DFT results

r2SCAN+rVV10 predicts that the monoclinic ordered CuInTe1.5S0.5 (11-1) surface in C2 has a surface energy of 0.49 J/m2.